a V_O filled by two H in amorphous Ga-Zn-O, Ga:Zn = 1:5 was studied in DD-PBE0 (remark: a learned potential made the glass; not checked against measurements), where its standard deviation over sites of the reaction energy per H for filling the vacancy from H2 gas, charge state 0 empty and 0 filled, Fermi level at the CBM equals 0.24 eV and its standard deviation over sites of the reaction energy per H for filling the vacancy from H2 gas, charge state +2 empty and 0 filled, Fermi level at the CBM equals 0.34 eV.